Computed values

We ran r2SCAN-L on Ti2Co3Ir (R-3m) (remark: doubtful: it includes the strain energy of another functional's geometry) and found that its mixing enthalpy with respect to Fd-3m TiCo$_{2}$ and Fd-3m TiIr$_{2}$ is -42.16 meV per atom. We ran LDA on IrCoTi (Imma) (remark: doubtful: it includes the strain energy of another functional's geometry) and found that its mixing enthalpy with respect to Fd-3m TiCo$_{2}$ and Fd-3m TiIr$_{2}$ is -122.5 meV per atom.